Computed values

compound	symmetry	system	experimental value	theory	remark	result
orthorhombic CaGaSiSr	Amm2, No. 38	-	-	r2SCAN+SOC	-	DOS near EF (about ±0.4 eV) 0.354 states/eV per atom
AgSn2Se3	Immm	(010) surface, 5.7 Å film	-	r2SCAN-L	-	calculated E_gap 0.0 eV
MgPb2Sn2Se5	Imm2	(100) surface, 8.3 Å film	-	HSEsol	-	calculated direct band gap 1.531 eV
tetragonal Hg₂MgSe₄Zn	I4̄2m, No. 121	-	-	DFT (PBEsol)	doubtful: the gap is so narrow that the bands may be inverted	electron band mass 0.03 m_0
AgCuGa4	P4/mmm	(101) surface, 10.2 Å film	-	HSE06 hybrid DFT	-	calculated E_gap 0.0 eV
orthorhombic Hf₃InTi	Cmcm, No. 63	(001)-oriented surface, film 4.4 angstroms in thickness	-	DFT (PBEsol)	-	surface formation energy 1.7 J/m²
CsCdAs	-	(100) film, about 9 Å thick (on the ordered crystal's own axes), with P for the outermost As	-	HSE06 hybrid DFT	-	electron affinity 2.0 eV
zinc-blende CdSe	F-43m	-	CdSe (P63mc): hole mass 0.6 m_e	HSE06 hybrid DFT	-	hole effective mass (harmonic mean over directions) 0.256 m_0
tetragonal Hf₄MoPd	P4/mmm, No. 123	(110)-oriented surface, film 11.7 angstroms in thickness	-	r2SCAN meta-GGA	-	surface formation energy 1.9 J/m²
hexagonal Sn₃Ti₅	P6₃/mcm, No. 193	Pb_Sn defect, sublattice concentration 1/12	-	GAM	doubtful: it includes the strain energy of another functional's geometry	substitutional energy 1.4 eV
cubic Co₇Ge₆Ti₄	Im3̄m, No. 229	Nb_Ti defect, sublattice concentration 1/8	-	AM05	-	DOS near EF (about ±0.4 eV) 0.818 states/eV per atom
tetragonal AlTe₄Zn₂	P4̄2m, No. 111	Pb_Al defect, sublattice concentration 1/4	-	r2SCAN meta-GGA	-	DOS near EF (about ±0.4 eV) 0.532 states/eV per atom
tetragonal Cu₂MgMnS₄	I4̄2m, No. 121	-	-	HSE06 hybrid DFT	-	DOS near EF (about ±0.2 eV) 0.266 states/eV per atom; spin polarization around the Fermi energy 100 %; maximum spin magnetic moment on a single atom 4.029 μB
monoclinic Al₇Ti₃	C2/m, No. 12	(110)-oriented surface, film 3.7 angstroms in thickness	-	HSE06 hybrid DFT	doubtful: it includes the strain energy of another functional's geometry	surface formation energy 1.9 J/m²
triclinic Pb₈STe₇	P1̄, No. 2	Sn_Pb defect (site 2 of 4), sublattice concentration 1/16	-	HSE06 hybrid DFT	doubtful: the cells may differ in a second way, such as a distortion that only some of them made, so their differences needn't come from the stated change	calculated max. energy gap near EF 1.032 eV; calculated HOMO-LUMO gap 1.032 eV
hexagonal AsLa₂Sb	P6₃/mmc, No. 194	-	-	r2SCAN+rVV10	-	average volume per atom 33 A^3/atom
CrTi2ZrN4	R3m	-	-	DFT (PBEsol)	-	average volume per atom 10 A^3/atom
SrHfPt	P4/nmm	Zr substituting for Hf, 1 in 8	-	DFT (PBEsol)	-	DOS near EF (about ±0.4 eV) 0.886 states/eV per atom
tetragonal Ir₃Mn	I4/mmm, No. 139	Fe_Mn defect, sublattice concentration 1/8	-	DFT (PBEsol)	-	substitutional energy 0.4 eV
HgB2C8N8	P-3m1	-	-	r2SCAN+D3(BJ)+SOC	doubtful	hole effective mass (harmonic mean over directions) 5.617 m_0
cubic GaTi₃	Pm3̄m, No. 221	-	-	r2SCAN+SOC	-	DOS near EF (about ±0.2 eV) 0.944 states/eV per atom
trigonal Au₃In₄Sb₂	P3m1, No. 156	neutral Inᵢ defect, cell size N_atoms = 36	-	DFT (PBEsol)	-	DOS near EF (about ±0.4 eV) 0.350 states/eV per atom
orthorhombic GaIn₂P₂Sb	Imm2, No. 44	Pb_Ga defect, sublattice concentration 1/5	-	r2SCAN+rVV10	-	substitutional energy 1.9 eV
stannite Cu2HgSnSe4	I-42m	-	band gap 0.17 eV (stannite, 300 K, direct)	HISS	-	calculated max. energy gap near EF 0.656 eV; calculated HOMO-LUMO gap 0.656 eV